HSE run on CaPt2SiGe (I4mm) finished: N(E) within ~0.2 eV of EF = 0.407 states/eV per atom, elastic modulus C11 = 170.5 GPa, elastic modulus C12 = 51.20 GPa, elastic modulus C13 = 103.2 GPa, elastic modulus C33 = 186.6 GPa, elastic modulus C44 = 48.26 GPa
MS1 run on PdSbAs (Pmn2₁) finished: computed band gap = 0.00 eV